DFT results

1. trigonal ScAlSe₃ in P3m1, #156, sheet, 1 ML: HSEsol theoretical Eg 1.84 eV
2. tetragonal MnAu₂(110) slab in I4/mmm, #139, 4.7 Å thick film: DFT-PBEsol electronic density of states near the Fermi level (within about 0.2 eV) 0.566 states/eV per atom, electron spin polarization in an energy window around EF -34.60 %, largest on-site spin moment 3.925 μB
3. hexagonal WSeTe in P6₃mc, #186, neutral vacancy on the selenium sublattice, 24-site supercell, all Δμ = 0 relative to the elemental phases: DFT-PBE (remark: doubtful: it includes the strain energy of another functional's geometry) formation energy E_f 3.46 eV
4. Hf12AsS20Se3 in R3: DFT-PBE (remark: doubtful: the moment doesn't fit the electron count, so bands are partly filled on this k-mesh) largest on-site spin moment 0.311 μB